Q: What does r2SCAN+rVV10 give for the band of the Si-H stretch of SiH bonded to three Si (2 modes per cell) at the reacting site before the step N-H* + MoO2Cl2 → N-MoO2Cl* + HCl on dimerized Si(100)-(2×1) slab with one Si–NH2 and one Si–H bond per dimer (all Si–NH2 on the same side of the row) (lateral cell size 1.2 nm²)?
A: The intensity-weighted ⟨ν̃_harm⟩ is 2126 cm-1, the ν_anh (Morse estimate) is 2044 cm-1 and the harmonic band position after H → D exchange is 1529 cm-1.

Task: estimate the rev-vdW-DF2 result for the band of the O-H stretch of weakly hydrogen-bonded OH bonded to Si (2 modes per cell) at the reacting site after the step O-H* + Si(nPr)Cl3 → O-Si(nPr)Cl2* + HCl on hydroxylated α-cristobalite SiO2(101) (single silanols, 4.9 OH/nm²) (lateral cell size 1.6 nm²) (remark: such values missed their lab check in r2SCAN+rVV10; the product may have lower forms).
Answer: intensity-weighted ⟨ν̃_harm⟩ 3600 cm-1

Q: What does HSE06 at r2SCAN's lattice give for the complex formed by a B dopant on a Ge site and H at an interstitial site in zinc-blende Si0.5Ge0.5 (an ordered alloy, charge 0, C3v symmetry, local vibrational mode: the 3rd highest of 6)?
A: The harmonic vibrational frequency (64-site supercell, single k-point) is 559 cm-1.

Task: estimate the DFT-r2SCAN result for the complex formed by a C self-interstitial and H at an interstitial site in 4H-SiC (space group #186) (4H polytype, charge +1, Cs symmetry, local vibrational mode: the highest of 6, mainly a stretch of C-H).
Answer: harm. freq. 2952 cm-1, harmonic frequency with the defect's H replaced by D 2162 cm-1 and harmonic vibrational wavenumber after ¹²C → ¹³C isotopic substitution of the defect's C 2945 cm-1

Task: estimate the rev-vdW-DF2 result for the band of the wag of NH2 bonded to Al and Mo (mixed with the twist of NH2 bonded to Al and Mo; one mode per cell) at the reacting site after the step N-H* + MoO2Cl2 → N-MoO2Cl* + HCl on NH2/H-terminated AlN(10-10) (one NH2 on each surface Al, one H on each surface N) (lateral cell size 0.9 nm²) (remark: the product may have lower forms).
Answer: harm. freq. 926 cm-1

Q: What does rev-vdW-DF2 give for the band of the O-H stretch of hydrogen-bonded OH bonded to two Hf (2 modes per cell) at the reacting site before the step OH* + EtSH → SEt* + H2O on hydroxylated m-HfO2(-111) (2.3 terminal OH and 2.3 μ-OH per nm²) (lateral cell size 1.3 nm²) (remark: such values missed their lab check in r2SCAN+rVV10)?
A: The intensity-weighted ⟨ν̃_harm⟩ is 2947 cm-1.

Task: estimate the r2SCAN+rVV10 result for the band of the bend of GeH bonded to three Ge (4 modes per cell) at the reacting site before the step SiH3* → SiH* + H2(g) (at two bonded surface atoms (Ge-SiH3 and Ge-H)) on otherwise H-passivated (110) surface of Ge (lateral cell size 1.4 nm²).
Answer: intensity-weighted ⟨ν̃_harm⟩ 568 cm-1 and harmonic band position after H → D exchange 406 cm-1

Task: estimate the HSE06 at r2SCAN's lattice result for N at an interstitial site in c-In2O3 (charge +2, C1 symmetry, local vibrational mode: the 3rd highest of 3, mostly of atoms other than the defect's N) (remark: its lab check passed, but had no case like this).
Answer: harm. freq. 775 cm-1